Bi2PdCs2 [#15], K-for-Cs substitution (18-fold site), site fraction 1/12; rev-vdW-DF2 (remark: doubtful: it includes the strain energy of another functional's geometry); substitution energy: 0.32 eV